BeCdSe2 (Pmn21), B dopant on a Be site, 1 in 8; HSE06 hybrid DFT; computed largest gap near E_F: 2.017 eV; computed energy separation between the highest filled and lowest empty states: 0.000 eV
Cu2InSeS2 (Cc), As dopant on a Se site, 1 in 6; PET-OMat-S (machine-learned potential); substitutional energy: 1.05 eV
KAu3Sn3 (1 0 0) (Pmmn), 9.3 Å film; vdW-DF-C09; computed energy gap: 0.00 eV
SeO2 (P212121), P dopant on an O site (1-fold site), 1 in 16; r2SCAN+rVV10; M_tot per cell: 1 μ_B; largest on-site spin moment: 0.484 μ_B